Calculated properties

Calculations on RhSn2 [Cmce, #64] (+2% [100] uniaxial strain) with DFT (PBEsol) yield an energy relative to the unstrained cell of 3.569 meV/atom and a uniaxial stress, positive in tension of 2.870 GPa.

Calculations on HgMg2SeTe2 [C222, #21] with r2SCAN meta-GGA yield an electron effective mass of 0.11 m_e.

Calculations on CoNi2Si4 [R-3m, #166] with DFT-LDA yield a formation energy of -0.5 eV/atom.

With HISS+SOC, we obtain for Y4Pt3Ga [Pmm2, #25] (-2% biaxial strain parallel to (001)) a calculated band gap of 0.0 eV.